monoclinic BaTi2Se5 in No. 11
functional: r2SCAN
ΔE_f: -1.52 eV/atom

rhombohedral Al3C2N in No. 166
functional: r2SCAN
calculated density: 3.14 g cm⁻³
decomposition energy ΔE_d (compound minus competing phases): 353 meV/atom
cohesive energy of the solid: 5.45 eV/atom
density of states at the Fermi level: 0.16 per eV per atom

SrRu2O6 in P-31m
functional: r2SCAN
ΔE_f: -1.67 eV/atom

FeSc2TaS6 in Cmc21
functional: r2SCAN+rVV10
maximum local magnetic moment: 3.15 Bohr magnetons
J_s: 0.00 T
lowest energy among non-FM spin configurations, referenced to FM: -10 meV per magnetic atom